Simulation summary

- Pt7NiFe8 (P4/mmm): r2SCAN meta-GGA bulk modulus B 215 GPa
- Ruddlesden-Popper dicalcium manganate (I4_1/acd): r2SCAN+U bulk modulus B 156 GPa